First-principles data

ferric niobate (space group I4$_1$md, No. 109) / HSE06 / magnetic moment: 0.0 μB/atom